Compound & Symmetry & Method & Result \\
\hline
Ag2WSe4 & I-42m & vdW-DF-cx & mass density 6.56 g cm⁻³; signed distance to the hull of all other phases (positive above) 135 meV/atom \\
TiW3 & Immm & DFT-r2SCAN & mass density 15.71 g cm⁻³; signed distance to the hull of all other phases (positive above) 23 meV/atom; cohesive energy 7.20 eV/atom; density of states at the Fermi level 0.74 per eV per atom \\
AlVO4 & Cmcm & r2SCAN+rVV10 & mass density 3.69 g cm⁻³; signed distance to the hull of all other phases (positive above) 10 meV/atom; cohesive energy 6.23 eV/atom \\
HfSnO4 & P21212 & DFT-r2SCAN & mass density 8.29 g cm⁻³; cohesive energy 6.30 eV/atom \\